Calculated properties

With r2SCAN, we obtain for an O atom (bonded to 2 In and 1 Ga; 3.48 Å from the defect) at an O vacancy holding one H (charge +1; as H on metal; the missing O was bonded to 3 In and 1 Zn; nearest metals Zn at 1.9 Å, In at 2.0 Å, In at 2.4 Å, In at 2.4 Å and Ga at 3.5 Å) in glassy InGaZnO4 (remark: such values missed their lab check; a learned potential made the glass) an electric quadrupole coupling constant C_Q of the O-17 nucleus of 6.10 MHz and an electric field gradient asymmetry parameter of 0.34.
With LAK on r²SCAN geometries, we obtain for an O atom (bonded to 3 In; 2.91 Å from the defect) at an O vacancy (charge 0; the missing O was bonded to 3 In; nearest metals In at 1.7 Å, In at 1.8 Å, In at 2.8 Å, In at 3.3 Å and In at 3.7 Å) in amorphous In-Zn oxide (In:Zn = 2:1) (remark: such values missed their lab check; a learned potential made the glass) an electric quadrupole coupling constant C_Q of the O-17 nucleus of 2.40 MHz.
Calculations on an O atom (bonded to 1 In, 1 Ga and 2 Zn; 3.42 Å from the defect) at interstitial H (charge +1; as a hydroxyl; nearest metals Zn at 2.3 Å, Ga at 2.4 Å, Ga at 2.7 Å, Zn at 2.8 Å and Zn at 3.2 Å) in amorphous phase of In-Ga-Zn-O with 1:1:4 cation stoichiometry with LAK on r²SCAN geometries (remark: such values missed their lab check; a learned potential made the glass; includes a lasting rearrangement of the glass) yield an electric quadrupole coupling constant C_Q of the O-17 nucleus of -1.96 MHz.
Calculations on an O atom (bonded to 3 Ga at 1.89 to 1.94 Å) (the higher in coupling of 2 such) in glassy Ga2O3 (quenched sample no. 3, free of defects) with LAK on r²SCAN geometries (remark: such values missed their lab check; a learned potential made the glass) yield an electric quadrupole coupling constant C_Q of the O-17 nucleus of 7.09 MHz.